In₂S (indium(I) sulfide) in P6₃/mmc / DFT (r2SCAN) / mass per unit volume: 5.596 g cm⁻³ / mean nearest-neighbour (NN) spacing: 2.866 angstrom / unit cell dimension a: 3.951 angstrom / lattice constant c: 11.49 angstrom / mean bond length between the S site and its 6 nearest neighbours: 2.866 angstrom [observed: In2S (phase not stated): density = 5.87 g/cm³]
Li₃VSSe₃ in R3m / DFT (PBEsol) / mass per unit volume: 2.562 g cm⁻³ / mean nearest-neighbour (NN) spacing: 2.295 angstrom / unit cell dimension a: 8.429 angstrom / lattice constant c: 10.77 angstrom / mean bond length between the V site and its 4 nearest neighbours: 2.244 angstrom
CdBe₂S₂Se in R3m / DFT (PBEsol) / mass per unit volume: 4.163 g cm⁻³ / mean nearest-neighbour (NN) spacing: 2.204 angstrom / unit cell dimension a: 3.654 angstrom / lattice constant c: 28.31 angstrom / mean bond length between the Be site and its 4 nearest neighbours: 2.186 angstrom
InSb₄S₇ in P-3m1 / r2SCAN+rVV10 / mass per unit volume: 4.778 g cm⁻³ / mean nearest-neighbour (NN) spacing: 2.704 angstrom / unit cell dimension a: 3.912 angstrom / lattice constant c: 21.67 angstrom / mean first-shell distance at the S site: 2.776 angstrom
KMnBiCl6 in P312, spins alternating (10-10) planes / DFT (r2SCAN) / mass per unit volume: 3.136 g cm⁻³ / mean nearest-neighbour (NN) spacing: 2.631 angstrom
HfPdPb in Pnma / DFT (r2SCAN) / mass per unit volume: 12.91 g cm⁻³ / mean nearest-neighbour (NN) spacing: 2.739 angstrom / unit cell dimension a: 6.994 angstrom / lattice parameter b: 3.982 angstrom / lattice constant c: 9.093 angstrom / mean bond length between the Pd site and its 9 nearest neighbours: 2.938 angstrom
TaMo₂CN₂ in P3m1 / DFT (r2SCAN) / mass per unit volume: 10.90 g cm⁻³ / mean nearest-neighbour (NN) spacing: 2.184 angstrom / unit cell dimension a: 2.919 angstrom / lattice constant c: 8.523 angstrom / mean bond length between the Mo site and its 6 nearest neighbours: 2.182 angstrom
NbRu₂Al in P4/mmm, P4/mmm ordered phase, 67% dissimilar pairs / DFT (r2SCAN) / mass per unit volume: 9.190 g cm⁻³ / mean nearest-neighbour (NN) spacing: 2.664 angstrom
Ge3Pb4C3 in R3m / DFT (r2SCAN) / mass per unit volume: 8.199 g cm⁻³ / mean nearest-neighbour (NN) spacing: 2.258 angstrom / unit cell dimension a: 3.392 angstrom / lattice constant c: 66.03 angstrom / mean first-shell distance at the Pb site: 2.868 angstrom
Li₂RhGa in F-43m, biaxial ε∥ = -1.2%, (001) plane / DFT (PBEsol) / mass per unit volume: 5.946 g cm⁻³ / mean nearest-neighbour (NN) spacing: 2.567 angstrom / shortest Li–neighbor distance in the first coordination shell: 2.567 angstrom / longest Li bond length in the first coordination shell: 2.567 angstrom / (001) out-of-plane strain: 1.575 %
Lu2CN2O2 in P63/mmc / DFT (r2SCAN) / mass per unit volume: 7.591 g cm⁻³ / mean nearest-neighbour (NN) spacing: 1.771 angstrom / unit cell dimension a: 3.625 angstrom / lattice constant c: 16.22 angstrom / mean bond length between the Lu site and its 3 nearest neighbours: 2.177 angstrom
Sc₃CuSnSe₇ in P6₃ / DFT (r2SCAN) / mass per unit volume: 5.369 g cm⁻³ / mean nearest-neighbour (NN) spacing: 2.505 angstrom / unit cell dimension a: 9.828 angstrom / lattice constant c: 6.433 angstrom / mean bond length between the Sc site and its 9 nearest neighbours: 3.029 angstrom
PuRh3 in Pm-3m, +1% biaxial strain in the (110) plane / DFT (r2SCAN) / mass per unit volume: 14.53 g cm⁻³ / mean nearest-neighbour (NN) spacing: 2.780 angstrom / shortest Pu–neighbor distance in the first coordination shell: 2.780 angstrom / longest Pu bond length in the first coordination shell: 2.835 angstrom / (110) out-of-plane strain: -0.942 %
InAlAsSb in Pmc2₁ / DFT (r2SCAN) / mass per unit volume: 4.903 g cm⁻³ / mean nearest-neighbour (NN) spacing: 2.585 angstrom / unit cell dimension a: 4.285 angstrom / lattice parameter b: 7.492 angstrom / lattice constant c: 7.143 angstrom / mean bond length between the As site and its 4 nearest neighbours: 2.584 angstrom
Ge₃PbC₆ in R3m / r2SCAN+rVV10 / mass per unit volume: 6.889 g cm⁻³ / mean nearest-neighbour (NN) spacing: 1.817 angstrom / unit cell dimension a: 2.938 angstrom / lattice constant c: 48.09 angstrom / mean first-shell distance at the Pb site: 2.440 angstrom
rhombohedral chromium(III) chloride in R-3 / r2SCAN+rVV10 / mass per unit volume: 2.996 g cm⁻³ / mean nearest-neighbour (NN) spacing: 2.343 angstrom / unit cell dimension a: 5.951 angstrom / lattice constant c: 17.17 angstrom / mean bond length between the Cr site and its 6 nearest neighbours: 2.344 angstrom [observed: a = 5.942, c = 17.333 Å (BiI3 type, 225 K); CrCl3 (hexagonal): density = 2.87 g/cm³ (298 K)]
Na₂MnSnS₄ in I-4 / DFT (PBEsol) / mass per unit volume: 2.930 g cm⁻³ / mean nearest-neighbour (NN) spacing: 2.466 angstrom / unit cell dimension a: 6.453 angstrom / lattice constant c: 9.470 angstrom / mean bond length between the S site and its 4 nearest neighbours: 2.584 angstrom
Cu₂SnSeTe₂ in Cmc2₁ / DFT (r2SCAN) / mass per unit volume: 5.969 g cm⁻³ / mean nearest-neighbour (NN) spacing: 2.512 angstrom / unit cell dimension a: 12.73 angstrom / lattice parameter b: 7.264 angstrom / lattice constant c: 6.981 angstrom / mean bond length between the Sn site and its 4 nearest neighbours: 2.726 angstrom
CaS₂ (calcium disulfide) in P-3m1 / r2SCAN+D3(BJ) / mass per unit volume: 2.481 g cm⁻³ / mean nearest-neighbour (NN) spacing: 2.778 angstrom / unit cell dimension a: 4.364 angstrom / lattice constant c: 4.228 angstrom / smallest separation between any calcium atom and another atom: 2.778 angstrom
TiAu4Zn3 in I41/amd / DFT (PBEsol) / mass per unit volume: 13.67 g cm⁻³ / mean nearest-neighbour (NN) spacing: 2.720 angstrom / unit cell dimension a: 6.187 angstrom / lattice constant c: 13.10 angstrom
Ir₃Rh₃Al₂ in Pmmm / DFT (r2SCAN) / mass per unit volume: 14.06 g cm⁻³ / mean nearest-neighbour (NN) spacing: 2.694 angstrom / unit cell dimension a: 3.810 angstrom / lattice parameter b: 3.816 angstrom / lattice constant c: 7.632 angstrom / mean bond length between the Ir site and its 12 nearest neighbours: 2.697 angstrom
KHgBr₃ in Pm-3m / DFT (r2SCAN) / mass per unit volume: 4.650 g cm⁻³ / mean nearest-neighbour (NN) spacing: 3.006 angstrom / unit cell dimension a: 5.553 angstrom / mean bond length between the Br site and its 2 nearest neighbours: 2.776 angstrom
Sc₂Ni₆B in Fm-3m, uniaxial strain ε = +2.4% along [110] / DFT (r2SCAN) / mass per unit volume: 7.091 g cm⁻³ / mean nearest-neighbour (NN) spacing: 2.109 angstrom / shortest Sc–neighbor distance in the first coordination shell: 2.614 angstrom / longest Sc bond length in the first coordination shell: 2.719 angstrom / mean lateral strain ε_lat: -1.110 %
CsMnVF₆ in P-31m / DFT (r2SCAN) / mass per unit volume: 3.522 g cm⁻³ / mean nearest-neighbour (NN) spacing: 2.117 angstrom / unit cell dimension a: 5.481 angstrom / lattice constant c: 12.79 angstrom
Sc₂NbSbO₈ in Cmmm / DFT (r2SCAN) / mass per unit volume: 5.023 g cm⁻³ / mean nearest-neighbour (NN) spacing: 1.996 angstrom / unit cell dimension a: 6.623 angstrom / lattice parameter b: 6.848 angstrom / lattice constant c: 6.305 angstrom / mean bond length between the Nb site and its 6 nearest neighbours: 2.004 angstrom
WMo₃VC₅ in Amm2 / DFT (r2SCAN) / mass per unit volume: 9.504 g cm⁻³ / mean nearest-neighbour (NN) spacing: 2.173 angstrom / unit cell dimension a: 2.803 angstrom / lattice parameter b: 2.901 angstrom / lattice constant c: 25.04 angstrom / mean bond length between the V site and its 6 nearest neighbours: 2.155 angstrom
Ru₃PtNi₂ in Pmma / DFT (PBEsol) / mass per unit volume: 13.38 g cm⁻³ / mean nearest-neighbour (NN) spacing: 2.575 angstrom / unit cell dimension a: 3.704 angstrom / lattice parameter b: 3.748 angstrom / lattice constant c: 11.01 angstrom / mean bond length between the Ru site and its 12 nearest neighbours: 2.622 angstrom
CsRbCu₆Se₄ in Cm / DFT (r2SCAN) / mass per unit volume: 5.971 g cm⁻³ / mean nearest-neighbour (NN) spacing: 2.582 angstrom / unit cell dimension a: 15.31 angstrom / lattice parameter b: 4.033 angstrom / lattice constant c: 8.814 angstrom / ∠(a, c) of the conventional cell: 110.6 deg
ScMnSi in P4/nmm / DFT (PBEsol) / mass per unit volume: 4.565 g cm⁻³ / mean nearest-neighbour (NN) spacing: 2.512 angstrom / unit cell dimension a: 3.748 angstrom / lattice constant c: 6.627 angstrom / mean bond length between the Si site and its 9 nearest neighbours: 2.610 angstrom [observed: ScMnSi (Fe2P type, P-62m): density = 4.44 g/cm³ (X-ray density, X-ray diffraction)]
Cd4SnSiO8 in P3m1 / hybrid DFT (HSE06) / mass per unit volume: 6.013 g cm⁻³ / mean nearest-neighbour (NN) spacing: 1.932 angstrom / unit cell dimension a: 6.553 angstrom / lattice constant c: 5.380 angstrom / mean first-shell distance at the Cd site: 2.327 angstrom
C10H8Br2Cl2Sb2Pt in P-1 / r2SCAN+D3(BJ) / mass per unit volume: 3.647 g cm⁻³ / mean nearest-neighbour (NN) spacing: 1.400 angstrom / unit cell dimension a: 3.951 angstrom / lattice parameter b: 8.614 angstrom / lattice constant c: 10.75 angstrom / mean bond length between the Sb site and its 2 nearest neighbours: 2.039 angstrom
Ni₂AuSn in F-43m / DFT (r2SCAN) / mass per unit volume: 12.14 g cm⁻³ / mean nearest-neighbour (NN) spacing: 2.680 angstrom / unit cell dimension a: 6.188 angstrom / mean bond length between the Au site and its 8 nearest neighbours: 2.680 angstrom